First-principles data

[ωB97M-V/SMD//B3LYP-D4] Si-N acid hydrolysis of Si(NHSiH₃)(OSiH₃)(OH)-NHSiH₃ (SiON cluster model) by H₃O⁺(aq), 3 extra explicit H2O, [etchant] = 1 M, associative pathway (remark: this method missed its lab check; ωB97M-V's Si-N barriers are far below those from measured etch rates): gas-phase electronic contribution to the activation free energy at 25 °C = -72.5 kJ/mol, implicit solvation term in ΔG‡ (25 °C) = 31.1 kJ/mol, ΔZPE‡ at 25 °C = 26.3 kJ/mol, thermal enthalpy part of the Gibbs energy barrier at 25 °C = -9.3 kJ/mol, −TΔS‡ at 25 °C = 75.5 kJ/mol
[r²SCAN+rVV10] hydroxylated monoclinic ZrO2(-111), with 4.5 bridging OH per nm², surface Zr atom (bonded to 6 O, and to S of the adsorbate; 1.2 Å below the adsorbate-free surface's top heavy atom) beside reacted HexSH (split into C6H13S (on Zr) and H (on O)), coverage 0.75 per nm² (remark: other products may be lower): smallest bond length d(Zr–O) = 2.09 Å, d_max(Zr–O) = 2.27 Å, distance from surface Zr to the bonded S atom of the adsorbate = 2.66 Å
[RPBE ΔSCF on r²SCAN+rVV10 geometries] bare Ru(0001) slab, C atom (bonded to 3 H and S) of intact adsorbed MeSH, θ = 0.99 nm⁻² (remark: not checked against measurements; at best metastable, as a reacted form is lower): core-level C 1s binding-energy shift (relative to C bonded to 3 H and S in gaseous MeSH, after adding the adsorbate-free surface's work function) = -1.74 eV
[scalar-relativistic CCSD(T)] isolated Kr⁰–Mo⁰ atom pair, lowest unrestricted SCF solution located (remark: unlike r2SCAN's): number of excess majority-spin electrons at a distance of 1.3 Å = 0.00
[r²SCAN molecular dynamics] adsorbate-free Pt(111), one impact of a neutral 6.8 eV Xe atom, polar angle of incidence 45°, impact parameters of 0.97 Å and 1.34 Å with respect to two first-layer Pt atoms, surface temperature 0 K, depth counted downward from the top host atom (remark: one trajectory, not a mean): Ek(projectile) at t = 1.3 fs = 6.86 eV, Ek(projectile) at t = 24 fs = 6.90 eV, Ek(projectile) at t = 44.4 fs = 6.92 eV, Ek(projectile) at t = 64.8 fs = 6.81 eV, Ek(projectile) at t = 85.7 fs = 6.18 eV, Ek(projectile) at t = 108.2 fs = 4.87 eV
[HSE06-D3(BJ)//r²SCAN+rVV10 with a ωB97M-V cluster correction] slab of Si(111) whose top-layer atoms are each capped with one H, etch step (*Si)3Si• + BCl3(g) → (*Si)3SiCl + BCl2(g) (the dangling bond taking Cl from BCl3), 1.15 nm² surface cell (remark: r2SCAN+rVV10 missed its lab check on barriers; semilocal DFT tends to lower or remove radicals' barriers): TS energy relative to isolated reactants = 0.83 eV, transition-state energy relative to the adsorbed products = 0.25 eV
[DFT-PBEsol] gallium(III) arsenide [F4̄3m, No. 216], ordered substitutional alloy with C occupying 1/8 of the As sites, Ga₈As₇C (F4̄3m), uncharged cell, stretched in the [111] direction with all other strains free to relax (remark: not checked against measurements; earlier instabilities weren't tested): ideal strength in tension (first peak of the true stress vs. strain curve) = 11.7 GPa, engineering tensile strain at peak stress = 13.4 %, relative change in theoretical tensile strength σth vs. the pure host = -8.8 %
[DFT-r2SCAN] amorphous indium gallium zinc oxide with an atomic ratio of In:Ga:Zn = 5:1:3, Ga atom (bonded to 4 O at 1.79 to 1.93 Å), pristine structure from quench run 4 (remark: such values missed their lab check; a learned potential made the glass): ⁷¹Ga C_Q = -20.6 MHz, electric field gradient asymmetry parameter = 0.66
[r²SCAN with HSE06 band edges] corundum-type gallium(III) oxide, interstitial K (remark: a lower state may be missing): maximum stable charge state, q_max = 1 e, lowest thermodynamically stable charge state = 0.00 e
[r²SCAN+rVV10] rutile-type TiO₂ with 1 substitutional Zn on the Ti sublattice and 1 vacancy on the O sublattice per 16-formula-unit cell, most stable configuration found, cell and ions fully relaxed, Cm symmetry (remark: not checked against measurements): average Ti–ligand bond length = 1.943 Å, length of the shortest bond to any titanium atom = 1.747 Å, effective number of nearest neighbors around Ti = 5.7, largest titanium shift from the ideal position = 0.34 Å, average Zn–ligand bond length = 1.997 Å, length of the shortest bond to any zinc atom = 1.939 Å
[harmonic transition-state theory on optB88-vdW//rev-vdW-DF2] dissociation of adsorbed CH₃CH₂CHC into adsorbed CH₃CHCHC and H on the N/Ti-terminated TiN(100) surface (remark: the same calculation in rev-vdW-DF2 missed its lab check on barriers): log₁₀ of the forward rate constant kf (s⁻¹) at 200 °C = 0.2, log₁₀ of the forward rate constant kf (s⁻¹) at 300 °C = 2.3, log₁₀ of the forward rate constant kf (s⁻¹) at 400 °C = 3.8, log10 of the site-normalized backward rate constant in s⁻¹ at unit coverages, 300 °C = 8.4
[r²SCAN + spin-orbit coupling] tetragonal RhGa₃ intermetallic [P4₂/mnm, No. 136], relaxed using the r2SCAN functional: resistivity–mean free path product for transport along a, constant-λ approximation = 81.3 ×10⁻¹⁶ Ω m², ρ₀λ product along c (constant mean free path approximation) = 40.4 ×10⁻¹⁶ Ω m², ρ×λ figure of merit (constant mean free path, from the isotropic average of the conductivity tensor) = 60.8 ×10⁻¹⁶ Ω m²